Simulation summary

1. Al₂MgP₄Si (I4̄, No. 82), (110) surface: r2SCAN+rVV10 (remark: may be polar) surface energy 1.11 J/m²
2. BaNi₂P₈ (I4/mmm, No. 139), (211) surface, spin-restricted: DFT (r2SCAN) (remark: perhaps lowered by a distortion) surface energy 0.36 J/m²
3. Gd2Mn2Ni5Cu3 (Cmcm), (110) surface: DFT (r2SCAN) surface energy 1.82 J/m²
4. Te₂Y (P4/nmm, No. 129), (211) surface: r2SCAN+rVV10 surface energy 0.53 J/m²
5. CdCe₂N₂Se₂ (P4₂/nmc, No. 137), (102) surface: DFT (r2SCAN) surface energy 0.87 J/m²
6. AlGd₃O₁₂Ta₄ (Pm, No. 6), (101) surface: DFT (r2SCAN) (remark: may be polar) surface energy 1.53 J/m²
7. Li10Au3Zn4GaAl2As10 (C222), (150) surface: DFT (r2SCAN) surface energy 0.58 J/m²
8. AgGaP₄SiSn (I4̄, No. 82), (132) surface: DFT (r2SCAN) (remark: may be polar) surface energy 0.91 J/m²
9. InSn2Cl5 (I4/mcm), (114) surface: r2SCAN+rVV10 surface energy 0.21 J/m²
10. Al₂BiInSb₂ (Imm2, No. 44), (010) surface: r2SCAN+rVV10 surface energy 0.62 J/m²
11. LiPd3H4 (Pm-3m), (211) surface: DFT (r2SCAN) surface energy 0.84 J/m²
12. Ag₂BaGeS₄ (I4̄2m, No. 121), (211) surface: DFT (r2SCAN) surface energy 0.48 J/m²
13. Ba₉La₂O₃₆Ti₁₂ (Cm, No. 8), (010) surface: DFT (r2SCAN) (remark: perhaps lowered by a distortion) surface energy 1.34 J/m²
14. Au₂In₂Pd₅ (Cmcm, No. 63), (191) surface: DFT (r2SCAN) surface energy 1.18 J/m²
15. CuFeLa₂O₆ (R3̄, No. 148), (022̄1) surface: DFT (r2SCAN) (remark: may be polar) surface energy 1.30 J/m²
16. Fe3Cu (Fm-3m), (210) surface: DFT (r2SCAN) surface energy 2.26 J/m²
17. SrAl2Ge2As2 (R-3m), (01-12) surface: r2SCAN+rVV10 surface energy 0.94 J/m²
18. GaLiPd (P3̄m1, No. 164), (101̄3) surface: DFT (r2SCAN) surface energy 1.05 J/m²
19. CoIn₂Mg (P4₂/mnm, No. 136), (110) surface, spin-restricted: DFT-PBEsol surface energy 1.21 J/m²
20. La₂O₆Sr₃ (C2/m, No. 12), (131) surface: DFT (r2SCAN) surface energy 0.57 J/m²
21. BGe₂Os₃Sc₃ (Pnma, No. 62), (101) surface: DFT (r2SCAN) surface energy 1.63 J/m²
22. I₄MgMo₃Te₄ (R3m, No. 160), (011̄2) surface: r2SCAN+rVV10 surface energy 0.32 J/m²
23. GaPtSe₃ (P3̄m1, No. 164), (0001) surface: r2SCAN+rVV10 surface energy 0.15 J/m²
24. S₅Se₃Si₂Sn₄ (P1, No. 1), (102̄) surface: r2SCAN+rVV10 (remark: perhaps lowered by a distortion) surface energy 0.29 J/m²